Within RPBE at r2SCAN's lattice, Zr on Si's site next to interstitial H in alpha-quartz SiO2 (P3221) (charge -1, C1 symmetry, local vibrational mode: the 2nd highest of 4) is found to have an ω_harm (72-site cell, 1 k-point) of 1472 cm⁻¹.

An Al–O defect pair (Al_Si–O_i) in Si-I (charge -1, C1 but nearly Cs symmetry, local vibrational mode: the highest of 2, an asymmetric Si-O-Al stretch) was studied in PBEsol at r2SCAN's lattice, where its ω_harm (64-site cell, 1 k-point) equals 1024 cm⁻¹.